DFT results

With ωB97M-V/SMD//B3LYP-D4, we obtain for transition state 1 in the aqueous-phase Al–N scission of the AlN model cluster AlCl2(H2O)-NH2 by HCl (3 further explicit waters, etchant at 1 mol/L, its parts already together, a path on which the metal first binds the new group; at this point: Al-Cl forms) an Al-N WBO (bond to leaving group) of 0.39, a partial charge on the central Al from IAO population analysis of 1.16 e, a charge of the departing N atom in the intrinsic atomic orbital basis of -0.81 e and a WBI(Al–Cl, forming) of 0.22.